Relaxed structures from a DFT study of the recoil ejection of AlBr from the surface of initially bare Al(110), then modified (added Br: 4.4 per nm²)

They can include metastable forms, forms that only their symmetry keeps from distorting, and reference structures, such as a clean host or a free molecule. Many lattices were held, and may come from another functional. Learned potentials proposed many of the starting structures, and made any amorphous part.

A slab (64 Al and 4 Br atoms), relaxed in r2SCAN with the first 24 atoms held:
68
Lattice="11.281 0 0 0 7.9769 0 0 0 26.2" pbc="T T F"
Al 1.41 1.994 2
Al 4.23 1.994 2
Al 7.051 1.994 2
Al 9.871 1.994 2
Al 1.41 5.983 2
Al 4.23 5.983 2
Al 7.051 5.983 2
Al 9.871 5.983 2
Al 0 0 3.41
Al 2.82 0 3.41
Al 5.641 0 3.41
Al 8.461 0 3.41
Al 0 3.988 3.41
Al 2.82 3.988 3.41
Al 5.641 3.988 3.41
Al 8.461 3.988 3.41
Al 1.41 1.994 4.82
Al 4.23 1.994 4.82
Al 7.051 1.994 4.82
Al 9.871 1.994 4.82
Al 1.41 5.983 4.82
Al 4.23 5.983 4.82
Al 7.051 5.983 4.82
Al 9.871 5.983 4.82
Al 2.834 0 6.24
Al 5.642 0 6.236
Al 11.272 0 6.243
Al 0.009 3.988 6.243
Al 5.638 3.988 6.236
Al 8.446 3.988 6.239
Al 8.449 0 6.25
Al 2.831 3.988 6.251
Al 1.42 1.997 7.707
Al 4.237 1.995 7.729
Al 7.044 1.993 7.729
Al 9.861 1.991 7.707
Al 1.42 5.979 7.707
Al 4.237 5.981 7.729
Al 7.044 5.983 7.729
Al 9.86 5.986 7.707
Al 0.007 -0.001 9.094
Al 2.839 -0.001 9.119
Al 5.607 0 9.136
Al 8.461 0 9.148
Al 2.819 3.988 9.148
Al 5.673 3.988 9.136
Al 8.441 3.988 9.119
Al 11.273 3.988 9.094
Al 1.406 2.004 10.609
Al 4.217 2.023 10.631
Al 7.062 1.965 10.631
Al 9.873 1.984 10.609
Al 1.406 5.972 10.609
Al 4.217 5.953 10.632
Al 7.061 6.011 10.631
Al 9.873 5.992 10.609
Al 2.852 0 11.926
Al 5.592 0 11.869
Al 5.688 3.988 11.869
Al 8.428 3.988 11.927
Al 11.27 3.988 11.89
Al 0.009 7.976 11.889
Al 2.812 3.987 12.01
Al 8.467 7.976 12.009
Br 9.868 3.989 14
Br 1.415 7.975 13.998
Br 8.541 0.001 14.323
Br 2.74 3.989 14.324
